DFT results

formula & system & theory & remark & Arrhenius desorption activation energy of the intact molecule at 250 °C [eV] & common logarithm of k$_{des}$ in s⁻¹ for the molecularly adsorbed species leaving intact at 150 °C & common logarithm of k$_{des}$ in s⁻¹ for the molecularly adsorbed species leaving intact at 250 °C & common logarithm of k$_{des}$ in s⁻¹ for the molecularly adsorbed species leaving intact at 350 °C \\
\hline
amorphous Ta2O5 with 4.7 OH per nm² & HfCl4 adsorbed on a full inhibitor layer of butanethiol (bound by BuSH + OH* → C4H9S* + H2O; 3.1 per nm²), less one molecule per cell,, 1.27 nm² cell & transition-state theory on rev-vdW-DF2//r2SCAN+rVV10 & not checked against measurements; one patch of a glass that a learned potential made; the slab has a lower form; with estimated vibrations & 1.56 & -1.3 & 2.3 & 4.7 \\